compound & symmetry & system & method & result \\
\hline
Hf$_{3}$Se$_{7}$Te$_{3}$Zr$_{2}$ & P3m1, trigonal & I$_{\mathrm{Se}}$ (site 6 of 7), 1 in every 21 substituted & r2SCAN+D3(BJ) & a 3.828 Å; c-axis length 32.15 Å; average bond length at the dopant site (3 nearest neighbors) 2.978 Å; relative change in volume per atom 0.775 % \\
CY$_{2}$ & P-3m1, trigonal & - & r²SCAN & a 3.598 Å; c-axis length 6.246 Å; density ρ 4.502 g/cc; average nearest-neighbor distance 2.478 Å; shortest interatomic distance 2.478 Å \\
Ba$_{2}$FO$_{3}$Y & P4/nmm, tetragonal & Sr$_{\mathrm{Ba}}$ (5-fold site), 1 in every 8 substituted & r²SCAN & a 4.358 Å; c-axis length 13.57 Å; average bond length at the dopant site (5 nearest neighbors) 2.562 Å; relative change in volume per atom -1.064 % \\
O$_{2}$Si & Ibam, orthorhombic & - & HSE06 & a 5.015 Å; b-axis lattice constant 10.91 Å; c-axis length 8.953 Å \\
Ti4Ni4Ge3Si & Pm & Au substituting for Ni (site 1 of 4), 1 in 8 & r²SCAN & a 6.242 Å; b-axis lattice constant 3.734 Å; c-axis length 7.139 Å; average bond length at the dopant site (12 nearest neighbors) 2.740 Å; relative change in volume per atom 2.526 % \\
AtBi$_{2}$LuO$_{4}$ & P4/mmm, tetragonal & Pb$_{\mathrm{Bi}}$, 1 in every 8 substituted & r²SCAN & a 3.875 Å; c-axis length 10.30 Å; average bond length at the dopant site (4 nearest neighbors) 2.382 Å; relative change in volume per atom 3.786 % \\
O$_{5}$VY$_{2}$ & C2/c, monoclinic & Fe$_{\mathrm{V}}$, 1 in every 4 substituted & HSE06 & a 15.08 Å; b-axis lattice constant 6.835 Å; c-axis length 10.37 Å; average bond length at the dopant site (4 nearest neighbors) 1.861 Å; relative change in volume per atom 0.289 % \\
CdLiRb2F6 & Fm-3m & - & r²SCAN & a 8.396 Å \\
Al$_{2}$CdS$_{3}$Se & P1, triclinic & Br$_{\mathrm{Se}}$, 1 in every 5 substituted & r²SCAN & a 5.730 Å; b-axis lattice constant 5.818 Å; c-axis length 6.455 Å; average bond length at the dopant site (3 nearest neighbors) 2.707 Å; relative change in volume per atom 2.308 % \\
Ge$_{4}$Ni$_{3}$PdSr$_{2}$ & C222, orthorhombic & Al$_{\mathrm{Ge}}$ (site 1 of 3), 1 in every 12 substituted & PBEsol & a 5.933 Å; b-axis lattice constant 5.938 Å; c-axis length 9.878 Å; average bond length at the dopant site (4 nearest neighbors) 2.454 Å; relative change in volume per atom 0.054 % \\
AlB$_{8}$Mg$_{2}$Ta & P6/mmm, hexagonal & - & r²SCAN & a 3.034 Å; c-axis length 13.72 Å \\
AsScSe & Pnma, orthorhombic & I$_{\mathrm{Se}}$, 1 in every 8 substituted & r²SCAN & a 7.016 Å; b-axis lattice constant 3.757 Å; c-axis length 9.258 Å; average bond length at the dopant site (7 nearest neighbors) 3.091 Å; relative change in volume per atom 2.732 % \\
BaBiPt & P-6m2, hexagonal & - & r²SCAN & a 4.736 Å; c-axis length 4.845 Å \\
AuCuPt$_{2}$ & P6$_{3}$/mmc, hexagonal & - & r²SCAN & a 2.763 Å; c-axis length 18.18 Å; density ρ 17.98 g/cc; average nearest-neighbor distance 2.655 Å; shortest interatomic distance 2.618 Å \\
beta-Sr2SiO4 & P21/c & H substituting for O (site 3 of 4), 1 in 16 & r²SCAN & a 5.704 Å; b-axis lattice constant 7.089 Å; c-axis length 11.11 Å; mean shortest interatomic distance from the doping site 1.705 Å; relative change in volume per atom 0.431 % \\
CdZn3Se4 & Cm & In substituting for Cd, 1 in 4 & r²SCAN & a 15.25 Å; b-axis lattice constant 4.081 Å; c-axis length 7.126 Å; average bond length at the dopant site (4 nearest neighbors) 2.683 Å; relative change in volume per atom 1.190 % \\
Ba$_{2}$GaPd$_{4}$Zn$_{3}$ & P-4m2, tetragonal & - & r²SCAN & a 4.500 Å; c-axis length 10.39 Å \\
Bi$_{2}$Sc$_{3}$Se & C2/m, monoclinic & - & r²SCAN & a 7.141 Å; b-axis lattice constant 12.34 Å; c-axis length 7.164 Å \\
BrNb$_{48}$Te$_{15}$ & Pm-3, cubic & - & r²SCAN & a 10.54 Å \\
chalcopyrite MgP$_{2}$Si & - & Re$_{\mathrm{Mg}}$, dopant: Re, 6.25% & r²SCAN & a 5.675 Å; c-axis length 10.30 Å; average bond length at the dopant site (4 nearest neighbors) 2.325 Å; relative change in volume per atom -0.609 % \\
Cd$_{3}$S$_{3}$TeZn & P3m1, trigonal & - & HSE06 & a 4.190 Å; c-axis length 13.84 Å; density ρ 4.944 g/cc; average nearest-neighbor distance 2.515 Å; shortest interatomic distance 2.342 Å \\
AgAl & P3m1 & Au substituting for Ag (site 3 of 3), 16.7% Au & r²SCAN & a 2.948 Å; c-axis length 13.20 Å; average bond length at the dopant site (12 nearest neighbors) 2.875 Å; relative change in volume per atom 0.208 % \\
Ge$_{7}$Si$_{5}$Sn$_{2}$ & P1, triclinic & - & r²SCAN & a 4.032 Å; b-axis lattice constant 9.032 Å; c-axis length 9.873 Å \\
HfN$_{4}$Nb$_{2}$Zr & P3m1, trigonal & W$_{\mathrm{Nb}}$ (site 1 of 2), 1 in every 8 substituted & r²SCAN & a 3.049 Å; c-axis length 11.09 Å; average bond length at the dopant site (6 nearest neighbors) 2.183 Å; relative change in volume per atom -0.482 % \\
Ge$_{7}$SSe$_{3}$Te$_{3}$ & Cm, monoclinic & Al$_{\mathrm{Ge}}$ (site 2 of 7), 1 in every 28 substituted & r²SCAN & a 7.648 Å; b-axis lattice constant 4.025 Å; c-axis length 23.16 Å; average bond length at the dopant site (6 nearest neighbors) 2.819 Å; relative change in volume per atom -0.900 % \\
rock-salt NTi & - & Sc$_{\mathrm{Ti}}$, dopant: Sc, 3.7% & r²SCAN & a 4.249 Å; average bond length at the dopant site (6 nearest neighbors) 2.167 Å; relative change in volume per atom 0.638 % \\
Mn2PdNi3 & P2/m & - & r²SCAN & a 3.758 Å; b-axis lattice constant 3.493 Å; c-axis length 5.977 Å; density ρ 8.746 g/cc; average nearest-neighbor distance 2.557 Å; mean bond length at the Pd site for 12-fold coordination 2.601 Å \\
Ti2C & R-3m & N substituting for C, 1 in 12 & r²SCAN & a 3.073 Å; c-axis length 14.45 Å; average bond length at the dopant site (6 nearest neighbors) 2.086 Å; relative change in volume per atom -0.462 % \\
N$_{6}$Sc$_{5}$Y & P4/mmm, tetragonal & Hf$_{\mathrm{Sc}}$ (site 2 of 3), 1 in every 20 substituted & r²SCAN & a 3.240 Å; c-axis length 13.69 Å; average bond length at the dopant site (6 nearest neighbors) 2.233 Å; relative change in volume per atom -0.096 % \\
InO$_{8}$V$_{2}$Y & I-4m2, tetragonal & - & r²SCAN & a 6.984 Å; c-axis length 6.282 Å \\
GdP & - & (001) slab, ≈8-Å-thick layer & PBEsol & a 3.998 Å; average nearest-neighbor distance 2.791 Å; geometric thickness (center to center of the outermost atoms) 5.689 Å \\
Cd$_{3}$Hg$_{3}$MgS$_{7}$ & P1, triclinic & Sb$_{\mathrm{Hg}}$ (site 1 of 3), 1 in every 6 substituted & r²SCAN & a 4.148 Å; b-axis lattice constant 9.216 Å; c-axis length 10.30 Å; average bond length at the dopant site (4 nearest neighbors) 2.650 Å; relative change in volume per atom 1.326 % \\